Computed values

## aqueous cleavage of the Zn-O bond of Zn(OH)(H2O)2-OGa(OH)2(H2O) (a cluster model of an oxide of In, Ga, Zn or Sn, such as IGZO or ITO) by H2O2 (keeping its O-O bond), plus 3 explicit H2O, etchant conc. 1 M, route beginning with attachment of the incoming group to the metal
ωB97M-V/SMD//B3LYP-D4 results
remark: this method missed its lab check; the change with temperature is unreliable; the metal has fewer neighbors than in many solids, so may react far more easily than its film; the metal may hold too few waters; ωB97M-V's barriers on metals are below measured ones; forms with a further bridge, which can be much lower, were left out
largest free energy barrier at 80 °C measured from the reactants or any preceding minimum: 30.3 kJ/mol
log10 of the Eyring rate constant per bond (s⁻¹) at 80 °C and 1 M etchant: 8.4

## bare AlN(10-10), C atom (in CH3Ga; bonded to 3 H and Ga) of reacted GaMe3 (split into CH3Ga (on Al and N) and 2 × CH3 (on Al)), coverage 1.08 per nm²
r²SCAN on r²SCAN+rVV10 geometries results
remark: other products may be lower
ground-state q_Bader(C): -0.37 e
final-state Bader charge of C, including the core-hole charge: -1.23 e
ΔN_Bader of the adsorbate (core-hole state minus ground state, overestimates charge transfer): 0.31

## the reaction SiF3* → SiF2* + F* on Co/Si-terminated CoSi(100)
harmonic transition-state theory on optB88-vdW//rev-vdW-DF2 results
remark: the same calculation in rev-vdW-DF2 missed its lab check on barriers
log10(kf/s⁻¹) at 200 °C: 5.3
log10(kf/s⁻¹) at 300 °C: 6.5
log10(kf/s⁻¹) at 400 °C: 7.4
log10 of the backward rate constant in site⁻¹ s⁻¹ at 300 °C and unit coverages: 10.8

## Hf on Mo's site beside an adatom of H in free-standing monolayer 2H-MoS2
dielectric-dependent range-separated hybrid r²SCAN results
stable charge state at midgap Fermi level: -1 e
most positive thermodynamically stable charge: 1 e
lower limit of the stable charge-state range: -1 e

## aqueous Si-N scission with F⁻ as the etching species (Si(CH3)(NH2)2-NHSiH3 cluster for SiCN), explicit solvation by 3 further H2O, 1 mol dm⁻³ etchant, by an associative mechanism
PBE0-D3(BJ)/SMD//B3LYP-D4 results
remark: this method missed its lab check; in ωB97M-V/SMD it lies below a neighboring minimum, so is no barrier from that side
G_rel of the 3rd TS (Si-N bond-breaking step, T = 25 °C, zero at isolated reactants): 75.3 kJ/mol

## SiIN(C(CH3)(NCH(CH3)2))(CH(CH3)2)* → SiN(C(CH3)(NCH(CH3)2))(CH(CH3)2)* + I* on Si-terminated CoSi2(111)
r²SCAN+rVV10//rev-vdW-DF2 results
remark: not checked against measurements
reaction energy for separately adsorbed reactants and products: -0.87 eV

## bare Mo(110), ordered monolayer of the phosphonic acid C18H39O3P (R-PO(OH)2 → RPO3* + H2, R = octadecyl), 4.09 molecules per nm², 2 per cell
r²SCAN+rVV10 on rev-vdW-DF2 geometries results
remark: this kind of calculation missed its lab check; such changes were mostly too negative
change in work function after coating (Δφ): -1.54 eV

## reaction RhCp(CO)2* → RhCp(CO)* + CO* on Rh(111) precovered with 3.8 NH per nm², in-plane cell area 1.57 nm²
RPBE//rev-vdW-DF2 results
forward barrier Ea,fwd, referenced to the adsorbed reactant: 0.24 eV
transition-state energy relative to the gas-phase reactant: -0.71 eV
ΔETS relative to the clean surface (gas-phase reference for both): 0.68 eV

## Hf(NEtMe)4 adsorbed on amorphous SiO2 with 4.1 Si-CH3 per nm², molecular adsorbate, areal density 0.69 nm⁻²
ωB97M-V//r²SCAN+rVV10 results
remark: not checked against measurements; one small patch, and a learned potential made the glass
adsorption energy, defined as E(adsorbate/surface) − E(surface) − E(free adsorbate): -1.04 eV

## MgCp2 adsorbed on bare MgO(100), molecular adsorbate, areal density 0.71 nm⁻²
rev-vdW-DF2//r²SCAN+rVV10 results
remark: not checked against measurements
adsorption energy, defined as E(adsorbate/surface) − E(surface) − E(free adsorbate): -0.46 eV

## NbAl3 (I4/mmm), F bound to the Al vacancy, energetically preferred Al site, 1 Al and 2 Nb in the coordination shell of F
r2SCAN meta-GGA results
remark: not checked against measurements
binding energy of interstitial fluorine to the vacancy excluding ZPE (positive for attraction): 1.52 eV
interstitial F–vacancy binding energy including zero-point energy (positive = attractive): 1.54 eV

## glassy Si2N2O, reaction Si-O + NH3 → Si-NH2 + H-O of one molecule with one Si-O bond, at one 1.64 Å bond picked as typical, with the attacked Si bonded to 1 O and 3 N, and the leaving O to 2 Si at an angle of 114° to the bond, before the molecule comes
r²SCAN+rVV10 results
remark: a learned potential made the glass
net Bader charge of the silicon atom under attack: 3.15 e
QTAIM charge of the leaving O atom: -1.63 e

## β-phase Si3N4 (0001) surface with areal densities of 6.0 NH2/nm² and 6.0 NH/nm², band of the C-H stretch of CH bonded to two C and Hf (8 modes per cell) at the reacting site after the step N-H* + Hf(MeCp)2Me(OMe) → N-Hf(MeCp)2(OMe)* + CH4, in-plane cell area of 1.5 nm²
rev-vdW-DF2 results
remark: the product may have lower forms
d_avg of the bonds involved in the stretching mode: 1.089 Å

## interstitial O near the interface of amorphous SiO2 on amorphous InGaZnO4 (model 2), 1.1 Å into the amorphous InGaZnO4 from interface 2, bonded to 2 In + 1 Zn at charge +2, bonded to 2 In + 1 Zn at charge -2
TASK results
remark: one site in one model; one charge is only metastable; the glass itself may hold the carrier; the defect moves or rebonds away from this site; the same calculation in HSE06 missed its lab check
+2/+1 trap level above the valence band edge of amorphous InGaZnO4: -0.55 eV

## reaction Ru(Me-amd)(CO)2* → Ru(Me-amd)(CO)* + CO* on Ru/Si-terminated CsCl-type RuSi(110), Me-amd: N,N'-dimethylacetamidinate
harmonic transition-state theory on optB88-vdW//rev-vdW-DF2 results
remark: the same calculation in rev-vdW-DF2 missed its lab check on barriers
log10(kf/s⁻¹) at 200 °C: 6.9
log10(kf/s⁻¹) at 300 °C: 8.2
log10(kf/s⁻¹) at 400 °C: 9.2
log10 of the backward rate constant in site⁻¹ s⁻¹ at 300 °C and unit coverages: 6.4

## TiO2 with a rutile-type crystal structure, (110) epilayer, biaxial strain -2%, SG Imma
r²SCAN+rVV10 results
remark: not checked against measurements
mean distance between titanium and its coordinating neighbours: 1.928 Å
shortest Ti–ligand distance: 1.866 Å
ECoN(Ti): 5.8
maximum deviation of titanium from its ideal crystallographic position: 0.14 Å
maximum deviation of oxygen from its ideal crystallographic position: 0.03 Å